[PBEsol] dhcp Al [P6₃/mmc, hexagonal], (0001) slab, 7.0 Å film: ⟨d_NN⟩ = 2.834 Å, film thickness (nucleus to nucleus) = 4.643 Å, minimum distance between any two atoms = 2.834 Å
[PBE] B₃N₂As [C2/m, monoclinic], (100) slab, 16.2 Å film: ⟨d_NN⟩ = 1.588 Å, film thickness (nucleus to nucleus) = 14.36 Å, minimum distance between any two atoms = 1.439 Å
[PBE] GeBiSbTeSe₃, 2D slab: ⟨d_NN⟩ = 2.872 Å, z_max − z_min of the atomic positions = 10.49 Å, lattice parameter a = 4.155 Å, Te–neighbour distance averaged over the 3 closest atoms = 2.982 Å, Se–neighbour distance averaged over the 3 closest atoms = 2.854 Å
[PBEsol] NaLiAl₂O₄ [C2/m, monoclinic], (010) slab, 7.1 Å film: ⟨d_NN⟩ = 1.906 Å, film thickness (nucleus to nucleus) = 6.527 Å, minimum distance between any two atoms = 1.760 Å
[PBE] Pb4S3Te [C2/m], (100) surface, 21.3 Å film: ⟨d_NN⟩ = 2.864 Å, film thickness (nucleus to nucleus) = 21.03 Å, minimum distance between any two atoms = 2.595 Å
[PBEsol] LaNi₂Ge₂ [I4/mmm, tetragonal], (100) slab, 4.2 Å film: ⟨d_NN⟩ = 2.406 Å, film thickness (nucleus to nucleus) = 2.586 Å, minimum distance between any two atoms = 2.345 Å
[PBEsol] L11 NiCu [R3̄m, rhombohedral], (112̄0) slab, 7.4 Å film: ⟨d_NN⟩ = 2.396 Å, film thickness (nucleus to nucleus) = 6.140 Å, minimum distance between any two atoms = 2.340 Å
[PBEsol] YInN2 [P4/mmm], (110) surface, 9.5 Å film: ⟨d_NN⟩ = 2.314 Å, film thickness (nucleus to nucleus) = 7.173 Å, minimum distance between any two atoms = 2.280 Å
[PBEsol] Zn5SeTe4 [I-4], (100) surface, 14.2 Å film: ⟨d_NN⟩ = 2.505 Å, film thickness (nucleus to nucleus) = 13.89 Å, minimum distance between any two atoms = 2.319 Å
[PBE] wurtzite CdTe [P6₃mc, hexagonal], (112̄0) slab, 11.6 Å film: ⟨d_NN⟩ = 2.823 Å, film thickness (nucleus to nucleus) = 9.729 Å, minimum distance between any two atoms = 2.784 Å
[PBEsol] W2MoN3 [P-6m2], (11-20) surface, 8.5 Å film: ⟨d_NN⟩ = 2.104 Å, film thickness (nucleus to nucleus) = 7.009 Å, minimum distance between any two atoms = 2.044 Å
[rev-vdW-DF2] alpha-GeSe, 2D slab, 4 layers: ⟨d_NN⟩ = 2.573 Å, z_max − z_min of the atomic positions = 19.18 Å, average interlayer spacing = 5.517 Å